DFT results

Crystal & Space group & System & Functional & Remark & Result \\
\hline
MgZnSe2 & P3m1 & +2.25% uniaxial strain along [0001] & DFT-PBE & - & volume 25.4 Å^3/atom \\
ordered Sn$_{0.5}$Ge$_{0.5}$Se & #11 & - & rev-vdW-DF2 & - & directionally averaged hole effective mass (harmonic mean) 0.243 m₀ \\
Mo₂ReS₃Se₃ & - & free-standing 2D crystal, isotropic in-plane strain of -0.75% & DFT-r2SCAN & - & E$_{strain}$ 1.870 meV/atom; mean in-plane stress (σ$_{xx}$ + σ$_{yy}$)/2 (negative in compression) -1.077 N/m \\
Y3InN4 & R-3m & - & SevenNet-0 (machine-learned potential) & - & elastic tensor component C$_{44}$ 54.41 GPa \\
HfNbTi2O8 & Cmmm & - & WC & doubtful & density of states within about 0.4 eV of the Fermi energy 0.347 states/eV per atom; spin polarization P close to the Fermi level 37.10 % \\
NiO & #166 & (0001)-plane biaxial strain: +3% & DFT-PBEsol & - & total magnetic moment per atom 0.00 Bohr magnetons per atom \\
Ba$_{2}$O$_{6}$RuTa & #123 & under uniaxial strain of -1% in the [100] direction & MACE-MPA-0 (machine-learned potential) & - & E$_{strain}$ 0.870 meV/atom; stress along the uniaxial loading direction (positive for tension) -2.014 GPa \\
CCa$_{3}$Te & #221 & under uniaxial strain of -1.5% in the [001] direction & RPBE & - & E$_{strain}$ 1.714 meV/atom; stress along the uniaxial loading direction (positive for tension) -1.410 GPa \\
C54 Si$_{2}$Ti & - & (001)-plane biaxial strain: +2.4% & PET-OMAD-S (machine-learned potential) & - & E$_{strain}$ 13.45 meV/atom; mean biaxial stress (tension positive) 6.226 GPa \\
MoSiC2 & P3m1 & - & PET-MAD-S 1.6 (machine-learned potential) & - & Hill-averaged shear modulus G$_{H}$ 84.70 GPa; polycrystalline Young's modulus (Hill) 224.4 GPa; elastic tensor component C$_{11}$ 342.4 GPa; elastic tensor component C$_{12}$ 122.8 GPa; elastic tensor component C$_{13}$ 135.8 GPa; elastic tensor component C$_{33}$ 471.8 GPa \\
face-centered cubic W & - & - & DFT (LDA) & - & density of states within about 0.2 eV of the Fermi energy 1.214 states/eV per atom; average Fermi velocity 4.921 10⁵ m/s \\
I$_{2}$InNbP$_{2}$ & #10 & under 4.5 GPa & PBE+D3(BJ) & - & a-axis lattice constant 5.832 angstrom; b lattice parameter 3.648 angstrom; unit-cell edge length c 6.743 angstrom; density 6.185 g/cm³; mean nearest-neighbor separation 2.583 angstrom; shortest Nb nearest-neighbour distance 2.426 angstrom \\